Computed values

| crystal | space group | observed | functional | formation energy from the elements [eV per atom] |
|---|---|---|---|---|
| Cu₂Ge | P4/nmm, #129 | - | r2SCAN | 0.08 |
| CuTaBr₃Cl₃ | R3, #146 | - | r²SCAN+D4 | -1.12 |
| Cs₂HgS | P3m1, #156 | - | r²SCAN+rVV10 | -0.81 |
| Pb₃SnPo₄ | Pm3̄m, #221 | - | r2SCAN | -0.30 |
| DyMgIn | P-62m | - | r2SCAN | -0.51 |
| Tl₂BaTe₂ | R3̄m, #166 | - | r²SCAN+rVV10 | -1.03 |
| NaLi₂NbSe₄ | C2, #5 | - | r²SCAN+rVV10 | -1.15 |
| NaTi₂S₄ | P2/m, #10 | - | r²SCAN+rVV10 | -1.60 |
| AlIBr₄ | C2, #5 | - | rev-vdW-DF2 | -0.72 |
| LiBaInAs₂ | Cccm, #66 | - | HSE06 | -0.86 |
| HgZnAsO₄ | C2/m, #12 | - | r²SCAN+rVV10 | -1.25 |
| MoTc₂Ge | P4₂/mmc, #131 | - | r2SCAN | -0.01 |
| BaCoTi₂O₆ | Pmmm, #47 | - | r²SCAN+U | -2.82 |
| BaLuTe2 | R-3m | - | r2SCAN | -1.68 |
| Ba₂PtCuP₂ | P6̄m2, #187 | - | r²SCAN+rVV10 | -1.04 |
| Cs₂Mo₃O₉(SeO₃) | P6₃, #173 | - | r2SCAN | -2.00 |
| YMg2Pt | Fm-3m | - | r2SCAN | -0.49 |
| LaAu₂ | P6/mmm, #191 | - | r2SCAN | -0.89 |
| NaLi₂Cu₂P₂ | P6₃mc, #186 | - | r2SCAN | -0.51 |
| Ba₃NbSbAs₂O | Pnma, #62 | - | r²SCAN+rVV10 | -1.59 |
| Li2AuN3 | R-3m | - | r2SCAN | -0.30 |
| elpasolite K₂NaInF₆ | - | - | r²SCAN+rVV10 | -3.03 |
| monoclinic CrS | - | formation enthalpy = -155.65 kJ/mol (monoclinic, 298 K) | r2SCAN | -0.88 |
| IrCd₂Zn₃ | R3̄m, #166 | - | r2SCAN | -0.17 |
| LaYBi₂ | R3̄m, #166 | - | r²SCAN+rVV10 | -1.22 |
| HgTiO3 | R3c | - | r²SCAN+D4 | -2.14 |
| Hg₂MoO₄·H₂O | Pbcn, #60 | - | r2SCAN | -1.24 |
| InSiSe₃ | R3̄, #148 | - | r²SCAN+rVV10 | -0.62 |
| CsAuS2 | P4/mbm | - | r2SCAN | -0.71 |
| HfSnN₂ | R3m, #160 | - | optB86b-vdW | -0.81 |
| BaAu₃Ge | I4mm, #107 | - | PBE | -0.53 |
| MoO3·2H2O | C2/m | H2MoO4(H2O) (yellow, P21/c): formation enthalpy = -331.4 kcal/mol, or -1.437 eV/atom (298 K) | r²SCAN+rVV10 | -1.46 |